- nickel diantimonide (NiSb$_{2}$) (space group No. 205), (001) slab, 12.4 Å film: HSE06 (remark: doubtful: it includes the strain energy of another functional's geometry) surface energy 0.60 J/m2
- CaAuSb(10$\bar{1}$0) surface (space group No. 186), 8.1 Å film: PET-OMAD-S (machine-learned potential) surface energy 0.93 J/m2
- V$_{4}$Cr(10$\bar{1}$1) surface (space group No. 166), 3.4 Å film: PBEsol surface energy 3.05 J/m2
- Mg5Zn (space group R32), (10-10) surface, 9.2 Å film: LDA (remark: doubtful: it includes the strain energy of another functional's geometry) surface energy 0.79 J/m2
- Mg$_{2}$RhAl$_{3}$(10$\bar{1}$0) surface (space group No. 194), 4.5 Å film: PET-OMat-S (machine-learned potential) surface energy 0.91 J/m2
- Pd$_{5}$Zn(10$\bar{1}$0) surface (space group No. 189), 16.3 Å film: r2SCAN surface energy 1.78 J/m2
- BaPt$_{2}$Al$_{2}$(100) surface (space group No. 129), 6.6 Å film: HSE06 (remark: doubtful: it includes the strain energy of another functional's geometry) surface energy 0.81 J/m2
- W3Mo2 (space group Fmmm), (010) surface, 8.9 Å film: PBEsol surface energy 3.40 J/m2
- CaPdAuAg (space group I-4m2), (100) surface, 8.3 Å film: r2SCAN+D3(BJ)+SOC (remark: doubtful: it includes the strain energy of another functional's geometry) surface energy 1.25 J/m2
- GaAl2P2Sb (space group I-4m2), (100) surface, 4.0 Å film: r2SCAN+SOC surface energy 0.62 J/m2
- Nb5CrMn4 (space group P4/mmm), (101) surface, 11.9 Å film: r2SCAN+rVV10 surface energy 2.69 J/m2
- Ta5Sb4 (space group I4/m), (001) surface, 3.5 Å film: HSE06 (remark: doubtful: it includes the strain energy of another functional's geometry) surface energy 1.65 J/m2
- Mg2CoSn (space group P63/mmc), (11-20) surface, 8.8 Å film: SevenNet-0 (machine-learned potential) surface energy 0.86 J/m2
- orthorhombic rhodium germanide(001) surface, 12.9 Å film: r2SCAN surface energy 1.65 J/m2
- Ba$_{2}$GeNAs(010) surface (space group No. 11), 4.2 Å film: PET-MAD-S 1.6 (machine-learned potential) surface energy 0.38 J/m2
- IrAsTe (space group Pmn21), (100) surface, 5.9 Å film: r2SCAN surface energy 1.40 J/m2
- AlSb (space group P42/mnm), (100) surface, 11.2 Å film: SOGGA (remark: doubtful: it includes the strain energy of another functional's geometry) surface energy 0.35 J/m2
- MgZn$_{2}$O$_{3}$(11$\bar{2}$0) surface (space group No. 164), 4.5 Å film: HSE06 surface energy 2.00 J/m2
- Ta$_{4}$Ru(100) surface (space group No. 87), 3.6 Å film: HSE12s (remark: doubtful: it includes the strain energy of another functional's geometry) surface energy 3.13 J/m2
- CaWO4 (space group I41/a), (101) surface, 14.2 Å film: vdW-DF-C09 (remark: doubtful: it includes the strain energy of another functional's geometry) surface energy 0.93 J/m2
- ZrBi(001) surface (space group No. 129), 12.6 Å film: LDA (remark: doubtful: it includes the strain energy of another functional's geometry) surface energy 0.41 J/m2
- CaMgAuIn (space group C2/m), (110) surface, 8.2 Å film: rMS-RPBEl (remark: doubtful: it includes the strain energy of another functional's geometry) surface energy 0.91 J/m2
- Ag$_{8}$In(001) surface (space group No. 139), 8.3 Å film: PET-OMat-S (machine-learned potential) surface energy 0.79 J/m2
- SbTeSe(100) surface (space group No. 12), 18.8 Å film: HSE06 (remark: doubtful: it includes the strain energy of another functional's geometry) surface energy 0.32 J/m2
- Y$_{3}$NbRu$_{4}$(110) surface (space group No. 123), 4.6 Å film: PET-OMat-S (machine-learned potential) surface energy 1.31 J/m2
- Cs$_{3}$Ag$_{2}$Cl$_{3}$Br$_{2}$(100) surface (space group No. 139), 5.1 Å film: LDA (remark: doubtful: it includes the strain energy of another functional's geometry) surface energy 0.21 J/m2
- ZrPtZn$_{2}$(110) surface (space group No. 216), 6.7 Å film: LDA (remark: doubtful: it includes the strain energy of another functional's geometry) surface energy 2.10 J/m2
- Ba2Hf3O8 (space group C2/m), (110) surface, 11.4 Å film: PBEsol surface energy 0.92 J/m2
- Ti8N3O2 (space group C2/m), (110) surface, 15.1 Å film: PBEsol surface energy 2.23 J/m2
- lithium hexafluoroplumbate (Li$_{2}$PbF$_{6}$) (space group No. 162), (11$\bar{2}$0) slab, 5.0 Å film: PBEsol surface energy 0.44 J/m2
- CdHg$_{2}$Te$_{3}$(100) surface (space group No. 119), 6.9 Å film: HISS (remark: doubtful: it includes the strain energy of another functional's geometry) surface energy 0.22 J/m2
- La$_{3}$AuGa$_{2}$(110) surface (space group No. 123), 5.3 Å film: WC (remark: doubtful: it includes the strain energy of another functional's geometry) surface energy 0.98 J/m2